formula & space group & case & functional & remark & result & measured \\
\hline
IrPtGeSi(100) slab & Pmn21 & t_film = 10.8 Å & GGA-PBEsol & - & density of states within about 0.2 eV of the Fermi energy 0.377 states/eV per atom & - \\
LaSO(110) slab & Cmce & t_film = 10.7 Å & GGA-PBEsol & - & ionization energy 3.53 eV & - \\
LiAgCl2(11-20) slab & R-3m & t_film = 3.7 Å & GGA-PBE & - & electron affinity 3.12 eV & - \\
AgCu2 & P-3m1 & Cd substituting for Ag, 1 in 9 & WC & doubtful & density of states within about 0.4 eV of the Fermi energy 0.309 states/eV per atom & - \\
In6SbAs2P3(10-10) slab & P31m & t_film = 6.5 Å & r²SCAN+D3(BJ) & - & ionization energy 5.38 eV & - \\
cubic Ag2O & Pn-3m & - & GGA-PBE & - & cell parameter a 4.813 Å & a = 4.69 Å (cuprite) \\
aluminum phosphate (AlPO4) & P21 & (001)-oriented surface, t_film = 9.0 Å & HSE06@PBE & - & computed minimum vertical band gap 5.647 eV & - \\
LaTeF & P4/nmm & (100) surface, 8.5 Å film & PBE+D3(BJ) & doubtful: it includes the strain energy of another functional's geometry & surface energy σ 0.83 J m⁻² & - \\
Ru & Fm-3m & (001) surface, 3.8 Å film & GGA-PBEsol & - & mean nearest-neighbor separation 2.496 Å; z_max − z_min of the slab's atomic positions 1.638 Å; min. internuclear distance 2.496 Å & - \\
ordered Sn0.5Si0.5O2 & Cmmm & In-on-Si substitution (In_Si), sublattice concentration 1/4 & B3LYP & - & computed largest energy gap near the Fermi level 3.059 eV; computed E_LUMO − E_HOMO 0.000 eV & - \\
Ga4Te2SeS & - & sheet & DFT-LDA & doubtful & electron affinity 4.12 eV & - \\
titanium dioxide(B) & C2/m & (110)-oriented surface, t_film = 7.1 Å & GGA-PBEsol & - & electron affinity 4.54 eV & TiO2 (phase not stated): electron affinity = 4.8 eV (single crystal, (110) face, derived from measured work function minus bulk Fermi level depth, UPS and conductivity) \\
ordered CoGa0.5Al0.5(110) slab & P4/mmm & t_film = 8.0 Å & revPBE & doubtful: it includes the strain energy of another functional's geometry & surface energy σ 1.55 J m⁻² & - \\
L12 PtCu3(111) slab & - & t_film = 4.3 Å & GGA-PBEsol & - & computed band gap Eg 0.00 eV & bulk PtCu3 (ordered L1_2, Pm-3m): band gap = 0 eV (metallic, no gap) \\
MgSnN2 & R3m & - & r²SCAN & - & cell parameter a 3.406 Å; lattice constant c 16.78 Å & - \\
ordered In0.5Al0.5Te & P-6m2 & - & r²SCAN+D3(BJ) & - & volume 33.6 Å³/atom & - \\
TiGeSi & C2/c & (001) surface, 4.4 Å film & GGA-PBEsol & - & density of states within about 0.2 eV of the Fermi energy 0.764 states/eV per atom & - \\
SiHfO4 & P4/nbm & (100) surface, 5.0 Å film & GGA-PBEsol & - & mean nearest-neighbor separation 1.739 Å; z_max − z_min of the slab's atomic positions 4.190 Å; min. internuclear distance 1.665 Å & - \\
NiCu4Al5 & Cm & - & GGA-PBE & - & cell parameter a 12.04 Å; lattice constant b 4.078 Å; lattice constant c 6.840 Å; density 5.365 g/cm³; mean nearest-neighbor separation 2.451 Å; conventional unit cell angle β 124.4 degrees & - \\
AgCuAl & I4mm & - & GGA-PBE & - & volume 14.8 Å³/atom & - \\
Ga3Al2P2As3(100) slab & Imm2 & t_film = 4.0 Å & DFT-LDA & doubtful: it includes the strain energy of another functional's geometry & surface energy σ 0.77 J m⁻² & - \\
KSbSe2(001) slab & P2/c & t_film = 18.8 Å & HSE06@PBE & doubtful: the step to a band edge, which was taken from another method's bands, may not hold here & ionization energy 5.28 eV & - \\
KCaCO3F(11-20) slab & P-6m2 & t_film = 7.7 Å & r²SCAN & - & surface energy σ 0.55 J m⁻² & - \\
ordered ZnTe0.25Se0.75 & P-43m & P-on-Te substitution (P_Te), sublattice concentration 1/4 & PBE+D3 & - & computed largest energy gap near the Fermi level 1.399 eV; computed E_LUMO − E_HOMO 0.000 eV & - \\
FeB-type titanium monosilicide & - & Bi-on-Si substitution (Bi_Si), sublattice concentration 1/16 & GGA-PBE & - & density of states within about 0.4 eV of the Fermi energy 0.455 states/eV per atom & - \\
GaScO3 & P3m1 & 2D form, 1L & r²SCAN+rVV10 & doubtful & ionization energy 6.05 eV & - \\
δ-tungsten mononitride & - & O-on-N substitution (O_N), sublattice concentration 1/18 & GGA-PBE & - & density of states within about 0.4 eV of the Fermi energy 0.456 states/eV per atom & - \\
ordered Mg0.5Zn0.5O(11-20) slab & R-3m & t_film = 7.6 Å & PBE0@PBE & - & ionization energy 6.51 eV & - \\
hcp nickel(0001) slab & - & t_film = 10.0 Å & GGA-PBE & - & net spin moment 0.64 μB/atom & - \\
AlB2-type hafnium diboride & - & O-on-B substitution (O_B), sublattice concentration 1/16 & GGA-PBEsol & - & substitution energy 1.82 eV & - \\
Ti2WMoSi4 & Pmm2 & - & GGA-PBEsol & - & density of states within about 0.4 eV of the Fermi energy 0.447 states/eV per atom & - \\
AgPb & Pm-3m & - & EAM (force field) & - & volume 23.1 Å³/atom & - \\